Formula & Space group & Theory & Site magnetic moment (max.) [Bohr magnetons] & Volume magnetization μ0M [T] \\
\hline
LiNiO₂ & C2/c & r2SCAN+U & 1.01 & 0.00 \\